{"formula": "surface-hydroxylated (-111)-oriented monoclinic HfO2 carrying 2.3 terminally bound and 2.3 bridged OH per nm²", "case": "reaction O-H* + Ru(EtCp)2 → O-Ru(EtCp)* + EtCpH (Ru(EtCp)2 = bis(ethylcyclopentadienyl)ruthenium) at a full inhibitor layer of aniline (bound by aniline + OH* → C6H6N* + H2O; 4.6 per nm²), less one molecule per cell,, 1.31 nm² cell, gas at 10 Pa", "xc": "transition-state theory on optB88-vdW//r2SCAN+rVV10", "remark": "not checked against measurements; from a constrained structure, not a true saddle; the final products' energy is unknown; with estimated vibrations", "log10 of the net rate per site in s⁻¹, ignoring competing reactions (150 °C)": -65.2, "log10 of the net rate per site in s⁻¹, ignoring competing reactions (250 °C)": -53.0, "log10 of the net rate per site in s⁻¹, ignoring competing reactions (350 °C)": -44.6}
{"formula": "bare TiN(100)", "case": "reaction MoCl5 → MoCl5* (between the inhibitors) at a full inhibitor layer of 1,2-ethanedithiol (bound by ethanedithiol → C2H5S2* + ½ H2; 3.4 per nm²), 1.78 nm² cell, gas at 10 Pa", "xc": "transition-state theory on optB88-vdW//r2SCAN+rVV10", "remark": "not checked against measurements; from a constrained structure, not a true saddle; its electronic state is in doubt; other bonds change too; the adsorbed precursor is ionized, so this holds only at about one per cell; the inhibitors move aside, over an unknown barrier; the product can fall back, so it assumes a further step that takes 1 s; the reference layer relaxed to a lower form; the top may be a constrained point on the way into the layer; with estimated vibrations", "log10 of the net rate per site in s⁻¹, ignoring competing reactions (250 °C)": 4.1, "log10 of the net rate per site in s⁻¹, ignoring competing reactions (400 °C)": 2.4, "log10 of the net rate per site in s⁻¹, ignoring competing reactions (550 °C)": -0.6}
{"formula": "amorphous Al2O3 surface with 7.2 F atoms per nm²", "case": "reaction F* + MoCl5 → Cl* + MoFCl4, 1.11 nm² cell", "xc": "r2SCAN+rVV10", "remark": "this method missed its lab check on barriers; one patch of a glass that a learned potential made; other bonds change too; the slab has a lower form", "transition-state energy (relative to the separated reactants) [eV]": -1.28}
{"formula": "clean W(110)", "case": "reaction Hf(MeCp)2Me2 → C14H19Hf* + H* (by C-H scission; Hf(MeCp)2Me2 = dimethylbis(methylcyclopentadienyl)hafnium) at a full inhibitor layer of acetylacetone (enol) (bound by Hacac → C5H7O2* + ½ H2; 2.7 per nm²), less one molecule per cell,, 1.48 nm² cell, gas at 10 Pa", "xc": "transition-state theory on rev-vdW-DF2//r2SCAN+rVV10", "remark": "not checked against measurements; with estimated vibrations", "Arrhenius activation energy of the reaction from the adsorbed state (250 °C) [eV]": 0.85, "log10 of the rate constant of the reaction from the adsorbed state in s⁻¹ (250 °C)": 4.9, "log10 of the reverse rate constant in s⁻¹ (250 °C)": 3.2, "log10 of the reaction probability per collision (250 °C)": -0.6}
{"formula": "bare Cu(100)", "case": "reaction Ru(tmm)(CO)3 → C7H5O3Ru* + H* (by C-H scission; Ru(tmm)(CO)3 = tricarbonyl(trimethylenemethane)ruthenium), 1.01 nm² cell", "xc": "r2SCAN+rVV10", "remark": "not checked against measurements", "reaction energy (from the separated reactants to the adsorbed products) [eV]": -0.92}
{"formula": "clean Ru(0001)", "case": "bis(N,N'-diisopropylacetamidinato)cobalt adsorbed, 1.57 nm² cell, gas at 10 Pa", "xc": "transition-state theory on r2SCAN+rVV10", "remark": "the adsorbed molecule has a nearly broken bond", "log10 of the equilibrium fractional coverage by the intact molecule, ignoring reactions (250 °C)": 0.0}
{"formula": "amorphous SiO2 with 4.1 OH per nm²", "case": "reaction O-H* + MoCl5 → O-MoCl4* + HCl at a full inhibitor layer of (dimethylamino)dimethyl(3,3,3-trifluoropropyl)silane (bound by SiMe2(C2H4CF3)(NMe2) + H* → SiC5H10F3* + C2H7N; 2.1 per nm²), 1.45 nm² cell", "xc": "HSE06-D3(BJ)//r2SCAN+rVV10", "remark": "not checked against measurements; one patch of a glass that a learned potential made; the slab has a lower form", "reaction energy (from the separated reactants to the adsorbed products) [eV]": 0.52, "reaction energy (from the separated reactants to the separated products) [eV]": 0.26}
{"formula": "dimerized Si(100)-(2×1) slab bearing one NH2 per dimer along one side of the row and one H per dimer along the other", "case": "reaction [C4H9S]* + HfCl4 → Cl* + [C4H9S]HfCl3 at a full inhibitor layer of butanethiol (bound by BuSH + NH2* → C4H9S* + NH3; 3.4 per nm²), 1.18 nm² cell, gas at 10 Pa", "xc": "transition-state theory on optB88-vdW//r2SCAN+rVV10", "remark": "not checked against measurements; an unconfirmed saddle; the separated products may be too high; with estimated vibrations", "log10 of the net rate per site in s⁻¹, ignoring competing reactions (150 °C)": -4.5, "log10 of the net rate per site in s⁻¹, ignoring competing reactions (250 °C)": -3.5, "log10 of the net rate per site in s⁻¹, ignoring competing reactions (350 °C)": -2.9}
{"formula": "native oxide of tungsten, modeled as amorphous WO3 with 4.1 OH per nm²", "case": "reaction O-H* + HfCl4 → O-HfCl3* + HCl at a full inhibitor layer of butylphosphonic acid (bound by BuPO3H2 + OH* → PC4H10O3* + H2O; 1.4 per nm²), less one molecule per cell,, 1.46 nm² cell, gas at 10 Pa", "xc": "transition-state theory on optB88-vdW//r2SCAN+rVV10", "remark": "not checked against measurements; one patch of a glass that a learned potential made; with estimated vibrations", "log10 of the rate constant of the reaction from the adsorbed state in s⁻¹ (250 °C)": 8.6}
{"formula": "β-Si3N4(0001) surface with OH and NH densities of 6.0 and 6.0 nm⁻², respectively", "case": "reaction O-H* + Si(nPr)(OMe)3 → O-Si(nPr)(OMe)2* + MeOH (Si(nPr)(OMe)3 = trimethoxy(propyl)silane), 1.50 nm² cell", "xc": "rev-vdW-DF2//r2SCAN+rVV10", "remark": "r2SCAN+rVV10 missed its lab check on barriers; a lower path may exist; the slab has a lower form", "activation barrier (from the adsorbed state) [eV]": 1.16, "transition-state energy (relative to the separated reactants) [eV]": 0.22}
{"formula": "uncovered cubic TaN(100) in a distorted form", "case": "reaction hexyne → C6H9* + H* (by C-H scission, with the H going to the surface's N; hexyne = 3-hexyne), 1.54 nm² cell", "xc": "r2SCAN+rVV10", "remark": "a structure isn't fully relaxed; the ideal slab's distortion is peculiar to this cell", "Bader charge of the reacting Ta atom at the transition state [e]": 1.95, "Bader charge of the reacting N atom at the transition state [e]": -1.73, "Bader charge of the reacting C atom at the transition state [e]": -0.39, "Bader charge of the reacting H atom at the transition state [e]": 0.34}
{"formula": "clean Mo(110)", "case": "Mo(CO)6 adsorbed on a full inhibitor layer of hexanethiol (bound by HexSH → C6H13S* + ½ H2; 5.9 per nm²), 1.54 nm² cell, gas at 10 Pa", "xc": "transition-state theory on rev-vdW-DF2//r2SCAN+rVV10", "remark": "not checked against measurements; with estimated vibrations", "log10 of the equilibrium fractional coverage by the intact molecule, ignoring reactions (250 °C)": -10.4}
{"formula": "AlN(0001), with NH2 on three in four of the top Al atoms and NH3 on the rest, carrying the product of N-H* + Ru(cymene)(chd) → N-Ru(cymene)(chd·H)*", "case": "reaction Ru(cymene)(chd·H)* + H2 → Ru(chd·H)(H2)* + cymene (with the co-reactant's H-H bond parted), 1.00 nm² cell", "xc": "optB88-vdW//r2SCAN+rVV10", "remark": "not checked against measurements; a lower path may exist; a structure isn't fully relaxed; crowded by its periodic images; the ligand could probably leave far faster unaided; the polar slab has an unscreened field; the precursor's own reaction is doubtful; the reference surface relaxed to a lower form", "largest barrier from a minimum on the path itself [eV]": 0.17}